An ordered alloy with Ge substituting for 1 of 2 Si atoms in silicon (Si) [Fd-3m, #227] (neutral SiGe supercell, space group F-43m, (111)[11-2] shear, all other stress components relaxed) was studied in DFT (r2SCAN), where its volumetric strain at a shear strain of 1.4% equals 0.0 %, its volumetric strain at a shear strain of 3.5% equals 0.0 %, its volumetric strain at a shear strain of 7% equals -0.1 %, its volumetric strain at a shear strain of 10.5% equals -0.2 %, its volumetric strain at a shear strain of 14% equals -0.4 % and its volumetric strain at a shear strain of 17.5% equals -0.7 %.
F trapped at a vacancy of Al in TiAl [P4/mmm] (F next to 4 Ti, including the vacancy's formation, F taken from HF with release of H2, removed Al referred to the pure element) was studied in RPBE on rescaled r²SCAN geometries (remark: not checked against measurements; run without spin, though r2SCAN would give the crystal moments), where its energy of solution ΔE_sol (ZPE not included) equals 2.03 eV and its solution energy including r2SCAN zero-point energy equals 1.98 eV.
Within DFT (r2SCAN), a C–Cu defect pair (C_Si–Cu_i) in quartz (silicon dioxide) [P3_221, #154] (charge +2, C1 symmetry, local vibrational mode: the 2nd highest of 2) (remark: its lab check passed, but had no case like this) is found to have a harmonic vibrational wavenumber of 1451 1/cm and a harmonic vibrational wavenumber after ¹²C → ¹³C isotopic substitution of the defect's C of 1414 1/cm.
Within rev-vdW-DF2, NH2NH on the (110) surface of molybdenum precovered with 5.3 chlorine atoms per nm² (surface cell area 1.12 nm²) (remark: the layer rearranges into a higher form than its reference, and a lower one may exist) is found to have a total net Bader charge summed over the adsorbate atoms of -0.45 e, an adsorbate-induced work function change of -0.40 eV and an ω_max of the adsorbate (harmonic) of 3336 1/cm.
H diffusing interstitially in hcp ruthenium metal [P6_3/mmc, #194] (path: the lowest for long-range travel along one line) was studied in DFT (r2SCAN), where its migration energy barrier equals 0.53 eV.
An O atom (bonded to 2 In and 2 Ga; 2.59 Å from the defect) at an O vacancy holding two H (charge 0; as two H on metals; the missing O was bonded to 2 In and 1 Zn; nearest metals In at 2.0 Å, Zn at 2.1 Å, In at 2.1 Å, Zn at 3.6 Å and Zn at 3.6 Å) in low-density amorphous InGaZnO4 (5.53 g/cm³) was studied in DFT (r2SCAN) (remark: not checked against measurements; a learned potential made the glass; with the core hole its sign may differ), where its ΔEB(O 1s, initial state) with respect to the pristine-film O average equals 0.07 eV and its ΔEB(O 1s, initial state) with respect to the same site in the defect-free cell equals 0.10 eV.
the gas-phase reaction Hf(NMe2)4(CO) → Hf(NMe2)4 + CO was studied in CCSD(T)//PBE0-D3(BJ) (remark: not checked against measurements), where its bond-breaking enthalpy at 298 K equals 9.8 kJ mol⁻¹.
Within rev-vdW-DF2//r²SCAN+rVV10, MoCl5 adsorbed on a full inhibitor layer of 3-hexyne (bound by hexyne → C6H9* + ½ H2; 2.7 per nm²), less one molecule per cell, on clean (111) facet of Cu (1.48 nm² supercell) (remark: not checked against measurements; the inhibitors move aside, over an unknown barrier) is found to have an E_ads of the molecule (negative = bound) of -2.57 eV.
Within r²SCAN+rVV10, the reaction I* + H* → HI(g) (recombinative desorption) at two top atoms that surface each other across a trough (Si-I and Ge-H) on H-terminated Si(110) except at the reaction site (1.25 nm² surface cell) (remark: not checked against measurements) is found to have a ΔE_rxn (separated products) of 2.89 eV.
Within rev-vdW-DF2//r²SCAN+rVV10, the reaction O-ZnEt* + N2O → O-Zn(OEt)* + N2 (oxidant's insertion; following O-H* + ZnEt2 → O-ZnEt* + C2H6; the grafted Zn is bonded to one O and one OH of the surface) on hydroxylated wurtzite ZnO(0001), with 5.6 bridging OH per nm² (1.08 nm² cell) (remark: not checked against measurements; the polar slab has an unscreened field) is found to have an adsorption energy prior to reaction, negative for binding of -0.22 eV, a net reaction energy including product desorption, from separated reactants to separated products of -2.50 eV, an E(adsorbed products) − E(separated reactants), before desorption of -2.62 eV and an energy of desorption of the gaseous product of 0.12 eV.
Within ωB97X-D3(BJ), the gas-phase silylation Al(CH3CH(CH3)O)(CH3)2 + SiH4 → Al(SiH3)(CH3)2 + CH3CH(CH3)OH is found to have an Al–O bond distance (reacting bond, first reactant) of 1.70 Å, a BO_Mayer(Al–O) of the reacting bond in reactant 1 of 1.14, a Hirshfeld charge q_Al in reactant 1 of 0.61 e, a r(H-Si) for the reacting bond of reactant 2 of 1.48 Å and a H–Si Mayer bond order in the second reactant (reacting bond) of 0.96.
the 8-formula-unit BaTiO3 perovskite supercell with 2 Zr substituted for Ti (monoclinic Cm, one special quasirandom structure, stress-free, pseudocubic axes a ≤ b ≤ c) was studied in DFT-PBEsol (remark: the same calculation in PBEsol on the r2SCAN+rVV10 structure missed its lab check), where its high-frequency dielectric constant along a equals 5.63, its ion-clamped dielectric constant along b equals 5.63 and its cc component of the high-frequency dielectric tensor ε∞ equals 5.31.
the gas-phase dissociation SnCp(OH) → SnCp + OH was studied in r²SCAN-D4//ωB97X-D3(BJ) (remark: not checked against measurements), where its bond dissociation energy (BDE) at 0 K equals 3.97 eV.
Within rev-vdW-DF2, a stack of two antiparallel HfS2 monolayers slipping from the AbC AcB to the AbC BaC stacking sequence (biaxial strain of +4%, stacking sequence read from the bottom up, capital letters denote anions) (remark: not checked against measurements; sensitive to the choice of valence shells) is found to have a line energy of a shear domain wall in the Frenkel-Kontorova model of 0.642 eV/nm, a γDW (tensile, Frenkel-Kontorova) of 0.954 eV/nm and a Frenkel–Kontorova soliton width for a tensile wall of 6.78 nm.
interstitial H in a stack of orthorhombic Hf0.5Zr0.5O2 between TiN(111) electrodes with 5.6 more O per nm² (2.2 Å from the electrode's outer plane at interface 2, 6.3×10¹³ per cm²) was studied in hybrid DFT (HSE06) (remark: one site in one model; run without spin), where its Bader electron transfer from the defect to the electrode equals -0.39 and its net Bader charge of the H atom equals -0.52 e.
An O atom (bonded to 2 In and 1 Ga; 3.39 Å from the defect) at interstitial H (charge +1; as a hydroxyl; nearest metals Ga at 2.5 Å, Zn at 2.6 Å, In at 2.7 Å, In at 2.9 Å and In at 3.1 Å) in amorphous In-Ga-Zn-O (In:Ga:Zn = 3:1:1) was studied in DFT (r2SCAN) (remark: not checked against measurements; a learned potential made the glass; without the cell's charged background, about 0.2 eV higher per unit of positive charge; with the core hole its sign may differ), where its ΔEB(O 1s, initial state) with respect to the pristine-film O average equals 0.40 eV and its ΔEB(O 1s, initial state) with respect to the same site in the defect-free cell equals -0.23 eV.
(cyclopentadienyl)indium adsorbed on amorphous Al2O3 with 7.2×10¹⁴ OH/cm² (surface cell area 1.11 nm², p = 10 Pa) was studied in transition-state theory on HSE06-D3(BJ)//r²SCAN+rVV10 (remark: not checked against measurements; one patch of a glass that a learned potential made; the adsorbed molecule has a nearly broken bond; the slab has a lower form), where its log10 θeq of the intact molecule at 250 °C, neglecting reactions equals -4.0.
Within rev-vdW-DF2, an ordered monolayer of the thiol C12H26S (R-SH → RS* + ½ H2, R = dodecyl) on clean Au(111) single-crystal surface (coverage 4.58 molecules nm⁻², 1 per surface cell) (remark: this kind of calculation missed its lab check; without the metal adatoms that real thiolates bind; without the herringbone reconstruction) is found to have a monolayer thickness (top atom of the uncoated surface to top atom of the molecules, excluding H) of 14.2 Å.
Within RPBE on rescaled r²SCAN geometries, one P atom captured by the Al monovacancy in nickel monoaluminide (NiAl) [Pm-3m, #221] (P coordination: 8 Ni + 6 Al, incl. E_f of the Al vacancy, μ_P from P2(g), μ_Al from elemental Al) (remark: not checked against measurements) is found to have an energy of solution ΔE_sol (ZPE not included) of 0.44 eV and a solution energy including r2SCAN zero-point energy of 0.46 eV.
Within ωB97M-V//PBE0-D3(BJ), the gas-phase reaction PH2(hmds) → PH + SiMe3(NHSiMe3) (hmds: bis(trimethylsilyl)amido) (remark: not checked against measurements) is found to have an enthalpy change of the reaction at 298 K of 207.9 kJ mol⁻¹, a free energy change ΔG for the reaction at 298 K, 1 bar of 158 kJ mol⁻¹, a free energy change ΔG for the reaction at 500 K, 1 bar of 124 kJ mol⁻¹ and a free energy change ΔG for the reaction at 700 K, 1 bar of 91 kJ mol⁻¹.
Within LDA on r²SCAN geometries, the cubic stacking band of 4 layers on (0001) in cadmium sulphide (CdS) [P6_3mc, #186] (both boundaries taken together) is found to have an electron potential energy discontinuity at the fault, positive if higher on the cation-face side of -0.122 eV.
Within B3LYP-D4/C-PCM, the third intermediate in the aqueous cleavage of the Hf-O bond of Hf(OH)3-OHf(OH)3 (a cluster model of HfO2) by HF2⁻ (1 further explicit water, etchant at 1 mol/L, a path on which the metal first binds the new group; at this point: with the bond whole and a new group other than water on the metal) is found to have a distance between the central Hf and the leaving O of 2.157 Å.
(cyclopentadienyl)trimethoxohafnium adsorbed on a full inhibitor layer of acetic acid (bound by AcOH → C2H3O2* + ½ H2; 7.4 per nm²) on clean (110) facet of W (1.48 nm² supercell) was studied in r²SCAN+rVV10, where its shortest distance from the molecule's Hf to an inhibitor's C equals 3.85 Å, its height of the precursor Hf atom above the topmost heavy atom of the undisturbed layer equals 3.7 Å and its net charge of the adsorbed molecule by Bader charge analysis equals 0.00 e.
Within G0W0@r²SCAN + r²SCAN relaxation energies, K substituting for Si in sinoite (disilicon dinitride oxide) (remark: an unsure finite-size correction; the host's gap may be too narrow; the carriers probably lie mostly on the host's atoms; not converged with the cell's size; not checked against measurements) is found to have a transition level ε(2-/3-) measured from the VBM of 4.11 eV.
Within hybrid DFT (HSE06), an Al–vacancy defect pair (Al_In–V_In) in cubic indium(III) phosphide [F-43m, #216] (in the lowest-energy configuration along its migration path) (remark: the same calculation in r2SCAN missed its lab check) is found to have a lowest principal value of the elastic dipole tensor for q = -3, EF = E_VBM (positive = expansive) of -13.5 eV, an intermediate principal value of the elastic dipole tensor (positive = expansive) for charge state -3, Fermi level at the VBM of -13.1 eV and a maximum principal elastic dipole, charge -3, EF − E_VBM = 0 (positive for expansion) of -11.9 eV.
Within rev-vdW-DF2 on r²SCAN+rVV10 geometries, one Sn atom on a free-standing 1H-MoS2 monolayer with an S tetravacancy, two adjacent sites vacant in both the top and bottom faces (remark: the same calculation in r2SCAN+rVV10 missed its lab check) is found to have a saddle-point energy for permeation relative to the free atom of -0.94 eV and an energy relative to an adatom on the pristine sheet at the transition state for passing through of 0.27 eV.
Within DFT (r2SCAN), the bound vacancy–chlorine pair in tantalum metal (Ta) [Im-3m, #229] (remark: not checked against measurements) is found to have a log₁₀ cv for 50% Cl trapping at 100 °C (cv in vacancies per host atom) of -42.1, a log₁₀ cv for 50% Cl trapping at 400 °C (cv in vacancies per host atom) of -23.7 and a log₁₀ cv for 50% Cl trapping at 800 °C (cv in vacancies per host atom) of -15.2.
RhCl3 + N2H4 → Rh(NH2NH)Cl2 + HCl (gas-phase protonolysis) was studied in r²SCAN-D4//ωB97X-D3(BJ) (remark: the same calculation in ωB97M-V missed its lab check on activation energies; the saddle lies below the separated products; a ground state's spin is unsure), where its enthalpy barrier at 298 K with respect to the free reactants on the singlet potential energy surface equals -162.4 kJ mol⁻¹.
Within scalar-relativistic CCSD(T), an isolated P⁰–Hg⁰ atom pair (b = 0 trajectory on the lowest electronic state found, as a function of relative translational energy) (remark: not checked against measurements) is found to have a closest-approach distance at 1000 eV of 0.594 Å.
Zn(C6H4O2)(H2O)4(aq) = Zn(C6H4O2)(OH)(H2O)⁻ + 2 H2O + H⁺ (ligand, in any protonation state: catecholate) was studied in PBE0-D3(BJ)/SMD//B3LYP-D4 with 12 explicit outer waters (remark: the same calculation in ωB97M-V/SMD missed its lab check; the method's mean absolute error on like measurements is 2.2 log units), where its pKa (25 °C) equals 4.1.
Within PBEsol (partly with r²SCAN force constants) + T-matrix and Boltzmann transport, the O interstitial in zinc-blende gallium(III) phosphide [F-43m, #216] (-2 charge state, excluding phonon scattering by free carriers) (remark: the same calculation in r2SCAN missed its lab check on dopants that give free carriers; the defect's scattering is probably a little low) is found to have a number density of defects degrading the 300 K lattice thermal conductivity by 10% of 2.9e+18 cm⁻³ and a number density of defects degrading the 300 K lattice thermal conductivity by 50% of 4.7e+19 cm⁻³.
Within ωB97M-V//PBE0-D3(BJ) in PySCF, the gas-phase reaction SiH3OCH(CH2N(CH3)2)(CH3) → SiHOCH(CH2N(CH3)2)(CH3) + H2 (remark: not checked against measurements) is found to have a molar reaction enthalpy at 298 K of 115.9 kJ mol⁻¹.